Formula; System; Functional; Remark; Conduction band minimum at Γ relative to the top vacuum level [eV]; Fraction of the CBM state localized on layer 1 from the bottom [%]; Fraction of the CBM state localized on layer 2 from the bottom [%]
2L MgCl2 (parallel, AbC AbC); stacking written from the bottom layer up, anion sites capitalized; HSE06 on r²SCAN+rVV10 geometries; "not checked against measurements; the conduction edge is a shallow state that may depend on the vacuum's width"; -1.796; 50; 50